With LDA, we obtain for a carbon atom occupying a nitrogen lattice site (site 7 of 8) in ordered In₀.₂₅Ga₀.₂₅Al₀.₅N (No. 156) (1 in 24) (remark: doubtful: the moment doesn't fit the electron count, so bands are partly filled on this k-mesh) a net spin moment of the cell of 0.750 μB and a largest spin moment on one atom of 0.364 μB.

With r2SCAN, we obtain for a neutral Ge vacancy in GeSiO4 (P-421m) (24-atom cell) a net spin moment of the cell of 3.969 μB and a largest spin moment on one atom of 0.498 μB.

Calculations on Mn substituting for Fe in FeSbSe (P21/c) (1 in 12) with PBEsol yield a net spin moment of the cell of 1 μB and a largest spin moment on one atom of 0.989 μB.

With r2SCAN, we obtain for Au substituting for Ga in zinc-blende GaN (F-43m) (1 in 16) a net spin moment of the cell of 2 μB and a largest spin moment on one atom of 0.461 μB.